r2SCAN meta-GGA gives SrNiZn11 (C2/m) an electrons per atom (filled shells, Ni 3d) of 9.1, a band centre from the Fermi level (filled shells, Ni 3d) of -1.80 eV, an electrons per atom (filled shells, Zn 3d) of 10 and a band centre from the Fermi level (filled shells, Zn 3d) of -7.64 eV.
r2SCAN meta-GGA gives Rb3(O2)F2 (Immm) an electrons per atom (filled shells, Rb 4p) of 6.0, a band centre from the valence band top (filled shells, Rb 4p) of -10.27 eV, an electrons per atom (filled shells, O 2p) of 4.3, a band centre from the valence band top (filled shells, O 2p) of -4.32 eV, an electrons per atom (filled shells, F 2p) of 5.8 and a band centre from the valence band top (filled shells, F 2p) of -2.99 eV.
r2SCAN meta-GGA predicts that UNpGa (P-1) has an electrons per atom (filled shells, Np 5f) of 4.2, a band centre from the Fermi level (filled shells, Np 5f) of -1.06 eV, an electrons per atom (filled shells, Ga 4s) of 0.9, a band centre from the Fermi level (filled shells, Ga 4s) of -6.42 eV, an electrons per atom (filled shells, Ga 4p) of 1.7 and a band centre from the Fermi level (filled shells, Ga 4p) of -2.18 eV.
r2SCAN meta-GGA predicts that VPt2Ag (P4/mmm) has an electrons per atom (filled shells, V 3d) of 3.8, a band centre from the Fermi level (filled shells, V 3d) of -2.19 eV, an electrons per atom (filled shells, Pt 5d) of 9.0, a band centre from the Fermi level (filled shells, Pt 5d) of -3.61 eV, an electrons per atom (filled shells, Ag 4d) of 9.8 and a band centre from the Fermi level (filled shells, Ag 4d) of -4.47 eV.
r2SCAN meta-GGA predicts that Sr2LaAg2 (P4/mbm) has an electrons per atom (filled shells, La 5d) of 2.6, a band centre from the Fermi level (filled shells, La 5d) of -1.06 eV, an electrons per atom (filled shells, La 4f) of 0.1, a band centre from the Fermi level (filled shells, La 4f) of -1.48 eV, an electrons per atom (filled shells, Ag 4d) of 9.9 and a band centre from the Fermi level (filled shells, Ag 4d) of -5.03 eV.
r2SCAN+rVV10 predicts that SrAu2SiSe4 (I222) has an electrons per atom (filled shells, Au 5d) of 9.7, a band centre from the valence band top (filled shells, Au 5d) of -3.63 eV, an electrons per atom (filled shells, Si 3p) of 2.3, an electrons per atom (filled shells, Se 4p) of 4.7 and a band centre from the valence band top (filled shells, Se 4p) of -3.52 eV.
r2SCAN+rVV10 gives Cs3Nb2Br9 (P63/mmc) an electrons per atom (filled shells, Cs 5p) of 6.0, a band centre from the valence band top (filled shells, Cs 5p) of -8.38 eV, an electrons per atom (filled shells, Nb 4d) of 3.9, an electrons per atom (filled shells, Br 4p) of 5.4 and a band centre from the valence band top (filled shells, Br 4p) of -3.36 eV.
r2SCAN meta-GGA predicts that AuRh2Se4 (Fd-3m) has an electrons per atom (filled shells, Au 5d) of 9.5, a band centre from the Fermi level (filled shells, Au 5d) of -4.08 eV, an electrons per atom (filled shells, Rh 4d) of 8.0, a band centre from the Fermi level (filled shells, Rh 4d) of -2.64 eV, an electrons per atom (filled shells, Se 4p) of 4.3 and a band centre from the Fermi level (filled shells, Se 4p) of -3.77 eV.
r2SCAN+rVV10 gives C8H7CoN3OS2 (P-1) an electrons per atom (filled shells, N 2p) of 3.3, a band centre from the valence band top (filled shells, N 2p) of -5.04 eV, an electrons per atom (filled shells, H 1s) of 0.6, a band centre from the valence band top (filled shells, H 1s) of -6.36 eV, an electrons per atom (filled shells, S 3p) of 4.3 and a band centre from the valence band top (filled shells, S 3p) of -2.82 eV.
r2SCAN+rVV10 gives C16H14BrNO2S2 (P-1) an electrons per atom (filled shells, N 2p) of 3.5, a band centre from the valence band top (filled shells, N 2p) of -3.92 eV, an electrons per atom (filled shells, S 3p) of 3.8, a band centre from the valence band top (filled shells, S 3p) of -3.50 eV, an electrons per atom (filled shells, Br 4p) of 5.0 and a band centre from the valence band top (filled shells, Br 4p) of -2.84 eV.
r2SCAN meta-GGA gives Mg2Pd3Cu (P-3m1) an electrons per atom (filled shells, Pd 4d) of 9.6, a band centre from the Fermi level (filled shells, Pd 4d) of -3.30 eV, an electrons per atom (filled shells, Cu 3d) of 9.8 and a band centre from the Fermi level (filled shells, Cu 3d) of -2.42 eV.
r2SCAN meta-GGA gives V12InAl3 (Pmmm) an electrons per atom (filled shells, V 3d) of 4.0, a band centre from the Fermi level (filled shells, V 3d) of -1.43 eV, an electrons per atom (filled shells, In 5s) of 1.2, a band centre from the Fermi level (filled shells, In 5s) of -6.71 eV, an electrons per atom (filled shells, In 5p) of 2.8 and a band centre from the Fermi level (filled shells, In 5p) of -2.73 eV.
r2SCAN meta-GGA predicts that CaYAg6 (Pm-3) has an electrons per atom (filled shells, Y 4d) of 2.5, a band centre from the Fermi level (filled shells, Y 4d) of -2.13 eV, an electrons per atom (filled shells, Ag 4d) of 9.8 and a band centre from the Fermi level (filled shells, Ag 4d) of -4.94 eV.
r2SCAN meta-GGA gives CaSc2MgAu4 (R-3m) an electrons per atom (filled shells, Sc 3d) of 2.0, a band centre from the Fermi level (filled shells, Sc 3d) of -2.23 eV, an electrons per atom (filled shells, Au 5d) of 9.7 and a band centre from the Fermi level (filled shells, Au 5d) of -4.99 eV.
r2SCAN meta-GGA gives Ca3NiIn3Sn2 (P-62m) an electrons per atom (filled shells, Sn 5s) of 1.5, a band centre from the Fermi level (filled shells, Sn 5s) of -7.22 eV, an electrons per atom (filled shells, Sn 5p) of 3.5 and a band centre from the Fermi level (filled shells, Sn 5p) of -1.93 eV.
r2SCAN meta-GGA predicts that Ra2LuReO6 (Fm-3m) has an electrons per atom (filled shells, O 2p) of 5.1 and a band centre from the Fermi level (filled shells, O 2p) of -4.21 eV.
r2SCAN meta-GGA predicts that Na2ScInSi4O12 (C2) has an electrons per atom (filled shells, Si 3p) of 0.9, a band centre from the valence band top (filled shells, Si 3p) of -4.16 eV, an electrons per atom (filled shells, O 2p) of 5.1 and a band centre from the valence band top (filled shells, O 2p) of -2.34 eV.
r2SCAN meta-GGA gives RhRuF6 (R-3) an electrons per atom (filled shells, Rh 4d) of 7.1, a band centre from the valence band top (filled shells, Rh 4d) of -2.58 eV, an electrons per atom (filled shells, Ru 4d) of 6.0, a band centre from the valence band top (filled shells, Ru 4d) of -2.50 eV, an electrons per atom (filled shells, F 2p) of 5.5 and a band centre from the valence band top (filled shells, F 2p) of -5.67 eV.
r2SCAN meta-GGA predicts that PdPt9Sb2 (P4/mmm) has an electrons per atom (filled shells, Sb 5p) of 3.0 and a band centre from the Fermi level (filled shells, Sb 5p) of -5.78 eV.
r2SCAN meta-GGA gives La3Rh6Ge5 (Pmmn) an electrons per atom (filled shells, La 5d) of 2.1, a band centre from the Fermi level (filled shells, La 5d) of -2.75 eV, an electrons per atom (filled shells, La 4f) of 0.2, a band centre from the Fermi level (filled shells, La 4f) of -1.96 eV, an electrons per atom (filled shells, Rh 4d) of 8.3 and a band centre from the Fermi level (filled shells, Rh 4d) of -2.73 eV.
r2SCAN meta-GGA gives CuCo5Se8 (F-43m) an electrons per atom (filled shells, Cu 3d) of 9.7, a band centre from the Fermi level (filled shells, Cu 3d) of -2.61 eV, an electrons per atom (filled shells, Co 3d) of 7.7, a band centre from the Fermi level (filled shells, Co 3d) of -1.87 eV, an electrons per atom (filled shells, Se 4p) of 4.5 and a band centre from the Fermi level (filled shells, Se 4p) of -3.77 eV.
r2SCAN meta-GGA gives Sc3Pd2Ga4 (C2/m) an electrons per atom (filled shells, Sc 3d) of 1.8, a band centre from the Fermi level (filled shells, Sc 3d) of -2.05 eV, an electrons per atom (filled shells, Pd 4d) of 9.2, a band centre from the Fermi level (filled shells, Pd 4d) of -3.68 eV, an electrons per atom (filled shells, Ga 4s) of 1.1 and a band centre from the Fermi level (filled shells, Ga 4s) of -6.77 eV.
r2SCAN+rVV10 gives C6H5FeO5S (C2/c) an electrons per atom (filled shells, O 2p) of 4.4, a band centre from the valence band top (filled shells, O 2p) of -5.68 eV, an electrons per atom (filled shells, S 3p) of 4.1 and a band centre from the valence band top (filled shells, S 3p) of -3.16 eV.
r2SCAN meta-GGA gives NdRh3B (Pm-3m) an electrons per atom (filled shells, Nd 5d) of 2.1, a band centre from the Fermi level (filled shells, Nd 5d) of -2.65 eV, an electrons per atom (filled shells, Rh 4d) of 8.3, a band centre from the Fermi level (filled shells, Rh 4d) of -2.42 eV, an electrons per atom (filled shells, B 2p) of 2.4 and a band centre from the Fermi level (filled shells, B 2p) of -4.16 eV.
r2SCAN+rVV10 gives C18H30Cl2O2P2PtS2 (P-1) an electrons per atom (filled shells, P 3p) of 2.3, a band centre from the valence band top (filled shells, P 3p) of -4.88 eV, an electrons per atom (filled shells, O 2p) of 4.8, a band centre from the valence band top (filled shells, O 2p) of -4.95 eV, an electrons per atom (filled shells, S 3p) of 3.8 and a band centre from the valence band top (filled shells, S 3p) of -3.25 eV.
r2SCAN meta-GGA gives Sr2LaF7 (R3m) an electrons per atom (filled shells, La 5d) of 0.9, a band centre from the valence band top (filled shells, La 5d) of -2.84 eV, an electrons per atom (filled shells, La 4f) of 0.2, a band centre from the valence band top (filled shells, La 4f) of -2.13 eV, an electrons per atom (filled shells, F 2p) of 5.7 and a band centre from the valence band top (filled shells, F 2p) of -1.86 eV.
r2SCAN meta-GGA gives Cu2GeF6 (P42/mnm) an electrons per atom (filled shells, Cu 3d) of 9.9, a band centre from the Fermi level (filled shells, Cu 3d) of -0.48 eV, an electrons per atom (filled shells, Ge 4s) of 0.5, a band centre from the Fermi level (filled shells, Ge 4s) of -11.82 eV, an electrons per atom (filled shells, Ge 4p) of 0.7 and a band centre from the Fermi level (filled shells, Ge 4p) of -9.05 eV.
r2SCAN meta-GGA gives CaPd4Zn8 (I4/mmm) an electrons per atom (filled shells, Pd 4d) of 9.6, a band centre from the Fermi level (filled shells, Pd 4d) of -3.47 eV, an electrons per atom (filled shells, Zn 3d) of 10 and a band centre from the Fermi level (filled shells, Zn 3d) of -7.52 eV.
r2SCAN meta-GGA gives Ca2Rh4ZnSb3 (P-4m2) an electrons per atom (filled shells, Rh 4d) of 8.6, a band centre from the Fermi level (filled shells, Rh 4d) of -2.59 eV, an electrons per atom (filled shells, Zn 3d) of 10, a band centre from the Fermi level (filled shells, Zn 3d) of -7.32 eV, an electrons per atom (filled shells, Sb 5s) of 1.6 and a band centre from the Fermi level (filled shells, Sb 5s) of -10.32 eV.
r2SCAN+rVV10 gives TlIn5I6 (C2/m) an electrons per atom (filled shells, I 5p) of 5.2 and a band centre from the valence band top (filled shells, I 5p) of -2.85 eV.
r2SCAN+rVV10 gives C24H20BCs (caesium tetraphenylborate) (I-42m) an electrons per atom (filled shells, H 1s) of 0.7 and a band centre from the valence band top (filled shells, H 1s) of -5.28 eV.
r2SCAN meta-GGA gives CuAu4ZnAl2 (R-3m) an electrons per atom (filled shells, Al 3p) of 2.8 and a band centre from the Fermi level (filled shells, Al 3p) of -4.56 eV.